First-principles data

transition-state theory on r²SCAN+rVV10 gives a single Ru adatom on the Cu(100) surface alloy with 25 at.% Ag in the outermost layer (remark: not checked against measurements; the adatom is metastable, as it's lower once it enters or rearranges the surface; the added element's arrangement is assumed; the prefactor is assumed, and may be tenfold off) a rate per path of exchange with a surface atom (25 °C) of 340000 s⁻¹, a rate per path of exchange with a surface atom (100 °C) of 9.1e+06 s⁻¹, a rate per path of exchange with a surface atom (250 °C) of 3.9e+08 s⁻¹ and a rate per path of exchange with a surface atom (400 °C) of 3.1e+09 s⁻¹.